DFT-r2SCAN predicts that an O atom (bonded to 1 In, 1 Ga and 1 Zn; 2.74 Å from the defect) at an O vacancy (charge 0; the missing O was bonded to 1 In, 1 Ga and 2 Zn; nearest metals Ga at 1.6 Å, Zn at 1.9 Å, Zn at 2.5 Å, In at 2.5 Å and Ga at 3.5 Å) in amorphous InGaZnO4 (cooled at 3 K/ps) (remark: such values missed their lab check; a learned potential made the glass) has an oxygen-17 quadrupolar coupling C_Q of 6.00 MHz and an EFG asymmetry parameter η of 0.22.